First-principles data

intermetallic NiZnGa$_4$ [C2/m], (100) face, 13.3 Å film by DFT (PBEsol) (remark: doubtful: the k-mesh, or the interpolation on it, may be too coarse) -> density of electronic states g(E) within roughly 0.2 eV on either side of the Fermi level 0.368 states/eV per atom
AuGe$_2$SbTe$_5$ [P3m1] by DFT (PBE) -> a 4.249 Å, unit-cell edge length c 16.18 Å
As$_3$Mo$_2$P [Cm], As-site Si (site 1 of 3), 16.7% Si by DFT (PBEsol) -> density of electronic states g(E) within roughly 0.4 eV on either side of the Fermi level 0.332 states/eV per atom
manganese antimonide, (10$\bar{1}$0)-oriented slab, about 10 Å thick by WC -> net spin moment 1.58 Bohr magnetons per atom
K2NiF4-type CrO$_4$Sr$_2$ by DFT (PBEsol) -> net spin moment 0.28 Bohr magnetons per atom
intermetallic Ag$_4$AlIn$_3$ [P$\bar{6}$m2] by PET-OMAD-S (machine-learned potential) -> isotropic shear modulus μ (Hill approximation) 19.61 GPa, VRH Young's modulus 54.02 GPa, single-crystal elastic constant C11 85.44 GPa, single-crystal elastic constant C12 62.45 GPa, single-crystal elastic constant C13 58.55 GPa, single-crystal elastic constant C33 149.8 GPa
Ge2STe [Cm], neutral S vacancy, 36-atom cell by vdW-DF-cx -> theoretical HOMO-LUMO gap 0.000 eV
SnF2 [P41212], (001) surface, 19.3 Å film by DFT (PBE) -> electron affinity χ 2.59 eV